Computed values

When NbMo [#221] is calculated with PBEsol+SOC, the average DOS within approximately ±0.2 eV of the Fermi level is 0.575 states/eV per atom and the avg. Fermi velocity vF is 8.427 10⁵ m/s.

We ran r²SCAN+rVV10 on cubic Laves phase TiCr2 (under 12 GPa) and found that its average DOS within approximately ±0.2 eV of the Fermi level is 0.482 states/eV per atom.

When IrSnTe4 [P2/m] is calculated with DFT-LDA, the average DOS within approximately ±0.2 eV of the Fermi level is 0.396 states/eV per atom, the Hill-averaged shear modulus GH is 32.40 GPa, the VRH-averaged elastic modulus E is 83.65 GPa, the ν_VRH is 0.291, the longitudinal wave velocity of the polycrystalline aggregate is 3.574 km/s and the transverse elastic wave velocity in the polycrystal is 1.940 km/s.

We ran DFT (PBEsol) on Hf4N3 [#12] ((001) biaxial strain, ε = -2%) and found that its average DOS within approximately ±0.2 eV of the Fermi level is 0.325 states/eV per atom, its strain energy Es is 14.46 meV/atom and its mean in-plane stress σ∥ (positive = tensile) is -9.237 GPa.

We ran WC on Hg4Ag [#87] and found that its average DOS within approximately ±0.2 eV of the Fermi level is 0.300 states/eV per atom.

When U2Fe2Sn [#127] is calculated with r2SCAN meta-GGA, the average DOS within approximately ±0.2 eV of the Fermi level is 0.604 states/eV per atom.

When RuCo5 [#189] is calculated with HSE12 (remark: doubtful: the cell isn't fully relaxed), the average DOS within approximately ±0.2 eV of the Fermi level is 0.274 states/eV per atom, the DOS spin polarization near EF is -13.04 % and the highest spin moment of any atom is 2.345 μ_B.

We ran rMS-RPBEl on beta-Cr2N [#162] and found that its average DOS within approximately ±0.2 eV of the Fermi level is 1.027 states/eV per atom.

When YZnSn [#194] ((0001) biaxial strain, ε = +1%) is calculated with DFT-LDA, the average DOS within approximately ±0.2 eV of the Fermi level is 0.495 states/eV per atom.

We ran LAK on ZrMoCN [#160] and found that its average DOS within approximately ±0.2 eV of the Fermi level is 0.369 states/eV per atom and its avg. Fermi velocity vF is 4.999 10⁵ m/s.

We ran HSE06 hybrid DFT on Co4Pt5Cu [#123] ((001) biaxial strain, ε = +2%) and found that its average DOS within approximately ±0.2 eV of the Fermi level is 0.365 states/eV per atom, its DOS spin polarization near EF is -38.68 % and its highest spin moment of any atom is 2.394 μ_B.

We ran mBEEF on HfNi2Ru4Zn [#38] ((001) biaxial strain, ε = -2.25%) and found that its average DOS within approximately ±0.2 eV of the Fermi level is 0.864 states/eV per atom.

We ran BEEF-vdW on Sr3Al2Cd4 [#12] (at the lattice parameters of Sr3Al2Sn4) and found that its average DOS within approximately ±0.2 eV of the Fermi level is 0.524 states/eV per atom.

When In2AlSbAs2 [#164] is calculated with DFT (PBEsol), the average DOS within approximately ±0.2 eV of the Fermi level is 0.452 states/eV per atom.

We ran HSE06 hybrid DFT on In2GaP2As [#71] and found that its average DOS within approximately ±0.2 eV of the Fermi level is 0.445 states/eV per atom.

When B1 AlSb is calculated with DFT (PBEsol), the average DOS within approximately ±0.2 eV of the Fermi level is 0.554 states/eV per atom, the avg. Fermi velocity vF is 8.838 10⁵ m/s and the energy relative to the Pa-3 phase is 56.14 meV/atom.

When HfTa2S2Se4 [#156] ((0001) biaxial strain, ε = +4.5%) is calculated with rev-vdW-DF2, the average DOS within approximately ±0.2 eV of the Fermi level is 0.713 states/eV per atom, the strain energy Es is 52.10 meV/atom and the mean in-plane stress σ∥ (positive = tensile) is 7.668 GPa.

When YAu2InAl [#129] is calculated with r2SCAN meta-GGA (remark: doubtful), the average DOS within approximately ±0.2 eV of the Fermi level is 0.424 states/eV per atom.

When MgLa2CrO6 [R-3] is calculated with WC, the average DOS within approximately ±0.2 eV of the Fermi level is 0.529 states/eV per atom, the DOS spin polarization near EF is 100 % and the highest spin moment of any atom is 1.732 μ_B.

When Ni5GaP [P4/mmm] (-1.6% biaxial strain in the (100) plane) is calculated with AM05, the average DOS within approximately ±0.2 eV of the Fermi level is 0.184 states/eV per atom.

We ran LAK on TiMo2Cu [P4mm] and found that its average DOS within approximately ±0.2 eV of the Fermi level is 0.950 states/eV per atom and its avg. Fermi velocity vF is 2.377 10⁵ m/s.

We ran r²SCAN+D3(BJ) on Nb3Mo2Ru5 [#123] and found that its average DOS within approximately ±0.2 eV of the Fermi level is 1.055 states/eV per atom.

We ran DFT (PBEsol) on TaPt2S4Te2 [#12] and found that its average DOS within approximately ±0.2 eV of the Fermi level is 0.596 states/eV per atom.

When MnCo4Al2Cd [#47] is calculated with AM05, the average DOS within approximately ±0.2 eV of the Fermi level is 0.703 states/eV per atom, the DOS spin polarization near EF is 15.86 % and the highest spin moment of any atom is 2.773 μ_B.